Computed values

SevenNet-l3i5 (machine-learned potential) predicts that trigonal Ge3Sb4 (P31c) has a V/N of 31.9 Å^3/atom.
vdW-DF-C09 gives tetragonal V2CN (P4/mmm) a V/N of 8.7 Å^3/atom.
PBE predicts that trigonal HgZnS2 (P3m1) ([0001] axis strained uniaxially by +0.8%) has a strain averaged over the two transverse directions of -0.247 %.
revPBE gives tetragonal Ag3Co3Sn2 (P4mm) a calculated band gap of 0.00 eV.